Relaxed structures from a DFT study of O on As's site at the Al core of the 30° Shockley partial in AlAs (F-43m)

They can include metastable forms and reference structures, such as a clean host or a free molecule. Learned potentials proposed many of the starting structures, and made any amorphous part.

The defect in the dipole's cell (Al288As287O, net moment 1 μB), relaxed in r2SCAN:
576
Lattice="21.4726 -19.6914 0.9582 20.3661 19.6914 -0.876 0 0 16.0645" pbc="T T T"
As 12.511 9.414 -0.382
Al 14.841 10.24 -0.274
Al 28.774 10.251 -0.308
As 14.862 12.722 -0.256
As 17.22 6.142 -0.21
As 24.194 6.135 -0.172
Al 19.544 6.952 -0.174
Al 26.504 6.954 -0.223
As 19.516 9.413 -0.19
As 26.47 9.409 -0.229
Al 21.839 10.228 -0.181
Al 17.203 13.527 -0.175
Al 24.157 13.51 -0.174
Al 24.265 3.679 -0.114
As 21.838 12.688 -0.147
As 17.244 15.992 -0.096
As 24.185 15.968 -0.096
Al 19.59 16.817 -0.056
Al 15.194 0.405 0.037
Al 22.087 0.403 0.03
As 12.933 -0.435 0.094
Al 26.917 -2.856 0.225
Al 12.979 -2.892 0.272
As 29.337 -6.963 0.381
As 31.683 -3.621 0.381
Al 10.739 -6.249 0.471
Al 31.66 -6.104 0.477
As 10.736 -3.839 0.478
As 8.404 -7.001 0.6
Al 6.129 -2.876 0.725
Al 34 -2.77 0.8
As 6.2 -0.41 0.883
As 41.197 -0.408 1.041
As 34.183 -0.316 1.033
Al 3.945 0.428 0.958
Al 38.888 0.432 1.088
As 4.231 2.88 1.212
Al 6.597 3.67 1.28
As 6.652 6.138 1.374
Al 34.537 3.772 1.472
As 34.586 6.216 1.514
Al 8.999 6.921 1.548
As 32.236 3.028 1.646
Al 11.341 10.254 1.604
As 11.429 2.809 1.663
As 13.704 6.132 1.703
Al 29.96 7.013 1.664
As 16.015 9.425 1.748
As 29.942 9.456 1.681
Al 13.75 3.665 1.779
Al 27.735 3.679 1.832
As 20.713 6.135 1.842
As 27.672 6.139 1.774
Al 23.031 6.949 1.837
Al 16.033 6.956 1.779
As 22.995 9.407 1.824
Al 18.346 10.237 1.809
Al 25.311 10.223 1.788
As 18.353 12.702 1.839
As 25.298 12.676 1.82
As 30.089 -0.437 1.947
As 18.466 2.863 1.888
As 25.434 2.857 1.897
Al 20.783 3.677 1.905
Al 20.683 13.518 1.864
As 20.722 15.98 1.947
Al 23.052 16.81 1.93
As 9.528 -0.594 2.009
As 23.286 -0.418 2.036
Al 18.615 0.409 2.048
Al 25.597 0.403 2.003
As 16.312 -0.41 2.088
Al 11.71 0.377 2.06
As 18.74 -16.807 2.201
Al 21.064 -15.985 2.168
As 21.139 -13.525 2.248
Al 21.142 -6.143 2.248
As 21.088 -3.686 2.176
Al 16.431 -2.866 2.203
Al 23.404 -2.872 2.181
Al 16.528 -12.674 2.31
Al 23.465 -12.709 2.257
As 16.533 -10.222 2.332
As 23.49 -10.247 2.283
Al 18.847 -9.411 2.286
Al 25.817 -9.437 2.325
As 18.827 -6.956 2.265
As 25.811 -6.975 2.295
Al 14.177 -6.146 2.347
As 14.131 -3.691 2.292
As 28.098 -3.696 2.272
Al 30.414 -2.839 2.317
Al 32.225 0.666 2.271
Al 28.136 -6.155 2.366
As 30.493 -10.287 2.464
Al 11.892 -9.428 2.47
As 11.878 -6.986 2.494
As 32.834 -6.955 2.508
Al 9.551 -2.958 2.455
Al 7.242 -6.197 2.625
Al 35.166 -6.139 2.704
As 7.248 -3.755 2.693
As 35.218 -3.67 2.768
Al 37.575 -2.867 2.888
Al 7.501 0.396 2.864
As 2.808 -0.416 2.961
Al 0.513 0.422 3.011
As 37.776 -0.416 3.094
Al 35.479 0.4 3.125
As 7.792 2.832 3.292
As 35.653 2.866 3.433
Al 33.436 7.006 3.547
Al 10.169 3.577 3.599
As 10.175 6.068 3.587
As 12.509 9.409 3.633
Al 31.144 3.831 3.689
As 31.108 6.26 3.671
Al 12.504 6.928 3.687
Al 14.839 10.236 3.745
Al 28.785 10.242 3.71
As 14.949 2.852 3.825
As 28.895 2.859 3.835
As 17.213 6.135 3.8
As 24.201 6.132 3.842
Al 19.539 6.952 3.841
Al 26.512 6.955 3.789
As 19.511 9.416 3.821
As 26.476 9.411 3.785
Al 21.835 10.231 3.832
As 14.858 12.709 3.761
Al 24.157 13.514 3.841
As 21.962 2.858 3.921
Al 17.276 3.673 3.876
Al 24.27 3.674 3.901
As 21.836 12.694 3.865
Al 17.193 13.52 3.851
As 17.238 15.981 3.941
As 24.193 15.977 3.92
Al 22.121 0.403 4.039
Al 29.002 0.385 3.99
Al 19.574 16.81 3.97
As 19.817 -0.414 4.05
As 26.705 -0.425 4.058
Al 15.101 0.4 4.075
As 22.203 -16.811 4.172
Al 17.59 -15.985 4.227
Al 24.542 -15.989 4.181
As 17.612 -3.69 4.205
As 24.579 -3.699 4.211
Al 19.918 -2.87 4.176
Al 26.898 -2.873 4.246
As 12.78 -0.427 4.172
As 17.666 -13.522 4.3
As 24.621 -13.526 4.267
Al 19.982 -12.702 4.264
Al 26.958 -12.718 4.329
As 20.001 -10.241 4.29
As 26.992 -10.249 4.346
Al 22.322 -9.426 4.287
As 15.356 -6.966 4.336
As 22.308 -6.967 4.264
Al 24.631 -6.156 4.289
Al 17.664 -6.145 4.275
Al 12.957 -2.879 4.299
As 13.071 -10.246 4.442
Al 15.376 -9.418 4.353
Al 29.327 -9.437 4.447
As 29.341 -6.957 4.394
As 31.704 -3.599 4.377
Al 10.7 -6.155 4.502
Al 31.666 -6.089 4.481
As 10.657 -3.688 4.518
As 8.4 -7 4.617
Al 6.153 -2.897 4.735
Al 34.074 -2.84 4.801
As 6.33 -0.429 4.88
Al 32.3 0.66 4.871
Al 4.014 0.414 4.972
As 41.186 -0.418 5.086
As 34.44 -0.438 5.223
Al 38.898 0.426 5.151
As 4.237 2.872 5.225
Al 6.595 3.674 5.285
As 6.65 6.14 5.386
Al 34.564 3.751 5.478
As 34.597 6.198 5.532
Al 8.996 6.922 5.559
Al 11.339 10.252 5.615
As 11.39 2.78 5.694
As 32.282 2.984 5.659
As 13.693 6.11 5.72
Al 29.962 7.005 5.707
As 29.944 9.448 5.708
Al 13.735 3.64 5.8
Al 27.728 3.685 5.832
As 27.669 6.143 5.794
Al 16.027 6.936 5.793
Al 23.032 6.946 5.848
As 16.017 9.401 5.758
As 22.993 9.404 5.836
Al 18.344 10.228 5.827
Al 25.309 10.215 5.801
As 25.292 12.669 5.836
As 18.474 2.863 5.9
As 25.429 2.856 5.918
Al 20.79 3.676 5.919
As 20.714 6.135 5.854
As 18.354 12.694 5.858
Al 20.681 13.515 5.881
Al 23.043 16.811 5.944
As 30.304 -0.36 5.983
Al 18.647 0.409 6.039
As 20.718 15.977 5.966
As 16.353 -0.421 6.052
As 23.268 -0.422 6.077
Al 25.569 0.401 6.061
As 18.725 -16.808 6.227
Al 21.049 -15.984 6.19
As 21.085 -3.69 6.198
Al 16.447 -2.876 6.206
Al 23.399 -2.876 6.202
Al 11.649 0.371 6.234
As 21.133 -13.524 6.266
Al 16.534 -12.683 6.326
Al 23.458 -12.703 6.273
As 23.489 -10.241 6.299
Al 18.847 -9.417 6.304
Al 25.818 -9.43 6.342
As 18.826 -6.96 6.286
As 25.818 -6.965 6.311
Al 14.191 -6.168 6.349
Al 21.14 -6.147 6.267
As 14.152 -3.715 6.279
As 28.123 -3.675 6.281
Al 30.442 -2.795 6.302
As 16.535 -10.23 6.352
Al 28.146 -6.14 6.374
As 30.491 -10.288 6.478
Al 11.901 -9.46 6.457
As 11.893 -7.02 6.452
As 32.83 -6.957 6.519
Al 7.238 -6.217 6.645
Al 9.538 -3.014 6.626
Al 35.168 -6.163 6.727
As 7.227 -3.772 6.728
As 35.218 -3.698 6.825
Al 37.567 -2.873 6.925
As 2.794 -0.412 6.952
Al 0.496 0.42 7.033
Al 7.341 0.427 6.979
As 9.528 -0.608 7.243
As 37.768 -0.42 7.171
Al 35.485 0.424 7.306
As 7.767 2.85 7.311
As 35.65 2.884 7.481
Al 10.16 3.591 7.629
As 10.167 6.075 7.603
Al 33.437 6.997 7.56
As 12.509 9.402 7.644
Al 31.145 3.725 7.695
As 31.131 6.181 7.688
Al 12.502 6.923 7.701
Al 28.775 10.234 7.726
As 14.97 2.855 7.836
As 17.218 6.141 7.818
Al 26.506 6.947 7.809
As 19.513 9.41 7.836
As 26.469 9.402 7.802
Al 14.848 10.202 7.758
Al 21.835 10.225 7.847
As 14.881 12.666 7.761
As 21.962 2.857 7.942
As 28.871 2.881 7.852
Al 17.289 3.683 7.888
Al 24.272 3.675 7.922
As 24.195 6.131 7.86
Al 19.543 6.951 7.854
As 21.831 12.684 7.88
Al 17.204 13.514 7.874
Al 24.149 13.501 7.856
As 24.164 15.959 7.932
Al 29.103 0.442 7.972
As 17.245 15.981 7.972
Al 19.583 16.813 7.996
As 12.991 -0.463 8.128
As 19.796 -0.412 8.079
As 26.794 -0.411 8.066
Al 15.24 0.41 8.058
Al 22.104 0.402 8.072
As 22.197 -16.812 8.19
Al 24.538 -15.989 8.195
As 17.606 -3.689 8.227
As 24.59 -3.69 8.227
Al 19.914 -2.868 8.195
Al 17.592 -15.987 8.263
As 17.668 -13.524 8.324
As 24.617 -13.527 8.279
Al 19.982 -12.702 8.284
Al 26.956 -12.726 8.346
As 20.004 -10.241 8.309
Al 22.323 -9.424 8.304
As 22.313 -6.964 8.281
Al 17.659 -6.146 8.293
Al 24.635 -6.15 8.303
Al 13.017 -2.925 8.302
Al 26.911 -2.865 8.252
As 26.989 -10.256 8.362
Al 15.37 -9.423 8.369
As 15.349 -6.969 8.358
As 29.335 -6.963 8.408
As 31.679 -3.611 8.384
As 13.059 -10.244 8.461
Al 29.322 -9.443 8.461
Al 10.747 -6.304 8.495
Al 31.659 -6.102 8.49
As 10.777 -3.894 8.499
As 8.404 -7.016 8.631
Al 6.103 -2.902 8.751
Al 34.02 -2.827 8.81
As 6.135 -0.431 8.91
Al 3.892 0.438 8.999
As 41.17 -0.413 9.136
Al 38.854 0.415 9.23
As 4.223 2.883 9.244
As 34.356 -0.433 9.343
Al 6.592 3.671 9.316
As 6.645 6.136 9.409
Al 34.547 3.75 9.523
As 34.592 6.197 9.555
Al 8.993 6.917 9.581
Al 11.338 10.232 9.629
As 11.439 2.814 9.688
As 32.262 2.963 9.711
As 13.706 6.131 9.733
Al 29.967 6.998 9.701
As 29.946 9.444 9.715
As 9.59 -0.616 9.794
Al 13.764 3.669 9.809
As 27.673 6.142 9.813
Al 16.038 6.946 9.815
As 16.02 9.41 9.787
Al 18.35 10.223 9.844
Al 25.311 10.222 9.817
As 25.301 12.677 9.848
As 18.469 2.865 9.919
As 25.439 2.857 9.938
Al 20.785 3.679 9.935
Al 27.739 3.683 9.878
As 20.713 6.137 9.871
Al 23.03 6.95 9.866
As 22.995 9.408 9.853
As 18.363 12.685 9.876
Al 20.689 13.507 9.9
As 30.206 -0.393 10.044
As 20.731 15.967 9.983
Al 23.054 16.803 9.968
As 16.334 -0.414 10.112
As 23.305 -0.414 10.087
Al 11.791 0.394 10.06
Al 18.631 0.411 10.077
Al 25.621 0.405 10.069
Al 21.052 -15.989 10.214
As 21.093 -3.684 10.214
Al 16.448 -2.871 10.233
Al 23.41 -2.87 10.219
As 18.726 -16.817 10.26
As 21.131 -13.527 10.285
Al 16.531 -12.683 10.345
Al 23.458 -12.709 10.292
As 23.486 -10.246 10.316
Al 18.848 -9.414 10.32
As 18.829 -6.958 10.301
As 25.81 -6.971 10.327
Al 21.145 -6.142 10.283
As 14.153 -3.708 10.324
As 28.099 -3.69 10.302
Al 30.407 -2.825 10.3
As 16.534 -10.229 10.368
Al 25.814 -9.435 10.358
Al 14.188 -6.163 10.374
Al 28.135 -6.154 10.386
Al 9.57 -3.018 10.432
Al 32.408 0.607 10.387
As 30.486 -10.293 10.494
Al 11.899 -9.45 10.49
As 11.89 -7.011 10.517
As 32.827 -6.976 10.529
Al 7.246 -6.2 10.652
Al 35.186 -6.247 10.718
As 7.253 -3.752 10.711
As 35.263 -3.77 10.75
Al 7.491 0.397 10.805
Al 37.594 -2.862 10.962
As 2.8 -0.424 11.005
Al 0.518 0.421 11.063
As 37.624 -0.402 11.257
As 7.817 2.815 11.309
As 35.644 2.905 11.527
Al 35.299 0.453 11.62
Al 10.193 3.583 11.637
As 10.178 6.071 11.615
Al 33.434 7.027 11.569
Al 31.16 3.813 11.729
As 31.119 6.245 11.709
Al 12.509 6.926 11.72
As 12.511 9.406 11.664
Al 28.783 10.251 11.735
As 17.217 6.137 11.839
Al 26.508 6.963 11.821
As 26.475 9.418 11.816
Al 14.846 10.216 11.788
As 14.868 12.69 11.806
As 14.956 2.859 11.856
As 28.906 2.867 11.883
Al 17.282 3.676 11.909
Al 24.266 3.681 11.933
As 24.198 6.138 11.873
Al 19.542 6.95 11.874
As 19.517 9.411 11.856
Al 21.84 10.228 11.866
As 21.846 12.689 11.898
Al 17.208 13.499 11.886
Al 24.167 13.513 11.873
As 24.21 15.974 11.946
As 21.959 2.861 11.954
As 17.265 15.961 11.98
Al 19.601 16.802 12.007
As 19.811 -0.412 12.088
As 26.784 -0.408 12.118
Al 15.118 0.407 12.085
Al 22.113 0.407 12.073
Al 29.103 0.403 12.081
As 22.209 -16.811 12.209
Al 24.545 -15.987 12.219
As 17.613 -3.686 12.244
As 24.594 -3.687 12.248
Al 19.92 -2.867 12.211
As 12.807 -0.431 12.159
Al 17.6 -15.983 12.289
As 17.665 -13.519 12.344
As 24.618 -13.526 12.3
Al 19.983 -12.698 12.301
As 20.003 -10.237 12.326
Al 22.324 -9.421 12.321
As 22.314 -6.96 12.299
Al 17.665 -6.141 12.309
Al 24.638 -6.147 12.323
Al 12.964 -2.886 12.314
Al 26.915 -2.86 12.287
Al 26.955 -12.724 12.367
As 26.984 -10.256 12.379
Al 15.377 -9.411 12.384
As 15.357 -6.961 12.374
As 29.312 -6.978 12.426
As 31.606 -3.661 12.408
As 13.068 -10.229 12.475
Al 29.318 -9.457 12.481
Al 10.704 -6.159 12.509
Al 31.638 -6.171 12.51
As 10.666 -3.693 12.509
As 8.401 -6.992 12.645
Al 33.989 -3.416 12.738
Al 6.169 -2.888 12.766
As 6.371 -0.423 12.863
Al 4.053 0.411 12.976
Al 32.725 0.657 13.031
As 41.199 -0.427 13.133
Al 38.914 0.414 13.199
As 4.255 2.869 13.251
Al 6.616 3.657 13.319
O 34.54 0.227 13.37
As 6.659 6.128 13.413
Al 34.565 3.872 13.529
As 34.593 6.29 13.574
Al 9.003 6.918 13.594
As 11.415 2.805 13.717
As 32.319 2.986 13.708
Al 29.955 7.024 13.726
As 29.94 9.465 13.733
Al 11.344 10.243 13.65
Al 13.746 3.657 13.834
As 13.702 6.125 13.754
As 27.665 6.153 13.824
Al 16.033 6.944 13.833
As 16.021 9.41 13.805
Al 25.312 10.223 13.835
As 18.469 2.865 13.936
As 25.425 2.862 13.946
Al 27.722 3.696 13.866
As 20.714 6.136 13.889
Al 23.032 6.95 13.882
As 22.996 9.407 13.871
Al 18.352 10.224 13.862
As 18.366 12.687 13.892
As 25.3 12.676 13.87
Al 20.694 13.51 13.914
As 30.529 -0.338 14.034
Al 20.785 3.678 13.951
As 20.744 15.97 13.998
Al 23.07 16.81 13.975
As 16.327 -0.413 14.089
As 23.263 -0.417 14.101
Al 18.626 0.41 14.072
Al 25.563 0.407 14.081
Al 21.066 -15.978 14.226
As 21.088 -3.683 14.233
Al 16.433 -2.868 14.238
Al 23.403 -2.87 14.236
Al 11.645 0.381 14.18
As 18.749 -16.815 14.269
As 21.138 -13.518 14.3
Al 23.463 -12.698 14.309
As 23.493 -10.235 14.332
Al 18.853 -9.402 14.338
As 25.825 -6.956 14.345
As 18.829 -6.948 14.321
Al 21.144 -6.139 14.301
As 14.135 -3.698 14.318
As 28.144 -3.658 14.319
Al 16.545 -12.65 14.362
As 16.539 -10.203 14.388
Al 25.822 -9.424 14.378
Al 14.182 -6.151 14.382
Al 28.154 -6.131 14.419
Al 30.466 -2.779 14.398
As 30.493 -10.29 14.511
Al 11.893 -9.431 14.488
As 11.88 -6.989 14.487
As 32.828 -6.958 14.558
Al 9.551 -2.963 14.609
Al 7.243 -6.196 14.678
Al 35.164 -6.153 14.752
As 7.244 -3.755 14.758
As 35.194 -3.622 14.836
Al 37.584 -2.843 14.92
As 9.588 -0.584 14.982
As 2.851 -0.415 14.966
Al 0.557 0.421 15.043
Al 7.421 0.41 14.979
Al 35.335 0.542 15.02
As 37.63 -0.383 15.134
As 7.783 2.845 15.345
As 35.656 2.943 15.488
As 10.175 6.074 15.636
Al 33.421 7.043 15.605
Al 10.17 3.584 15.661
Al 31.13 3.765 15.709
As 31.118 6.215 15.705
Al 12.505 6.932 15.737
Al 29.114 0.426 15.943
As 14.965 2.857 15.872
As 28.872 2.874 15.866
Al 17.283 3.682 15.924
As 21.956 2.859 15.973
As 19.778 -0.411 16.108
As 26.789 -0.405 16.062
As 22.223 -16.81 16.216
Al 24.559 -15.989 16.224
Al 19.905 -2.865 16.226
Al 17.606 -15.961 16.281
As 24.627 -13.527 16.309
Al 19.99 -12.691 16.316
As 20.009 -10.232 16.34
Al 22.328 -9.419 16.338
As 22.317 -6.959 16.314
Al 17.653 -6.136 16.326
Al 24.639 -6.145 16.338
As 17.594 -3.68 16.259
As 24.596 -3.686 16.258
As 17.673 -13.503 16.353
Al 26.966 -12.728 16.374
As 26.994 -10.257 16.392
Al 15.366 -9.402 16.405
As 15.34 -6.95 16.392
As 13.049 -10.203 16.499
Al 29.326 -9.443 16.496
